Computed values

Within hybrid DFT (HSE06), interstitial H in amorphous InGaZnO₄ (cooling rate of 3 × 10¹² K/s) (Fermi energy at E_C, chemical potential set by ½H₂) (remark: a learned potential made the glass; not checked against measurements) is found to have a σ(E_f) over sites, q = +1 of 0.18 eV and a width (standard deviation) of the distribution of formation energies over sites for charge -1 (hydride centers only at -1) of 0.27 eV.
Within hybrid DFT (HSE06), interstitial Si in alpha-quartz SiO2 [P3221] (charge +1, spin 1/2, about C1 symmetry, nucleus: Si with 2 O at 1.61 to 1.85 Å and 1 Si at 2.30 Å, part of the defect and with the most spin) (remark: the state is in doubt) is found to have a local spin population from Voronoi analysis of 0.571 electrons, a spin-up minus spin-down s occupation in the atom's PAW sphere of 0.075 electrons, an atomic p spin population ρ_p (PAW sphere) of 0.205 electrons and a N_d↑ − N_d↓ in the atom's PAW sphere of 0.006 electrons.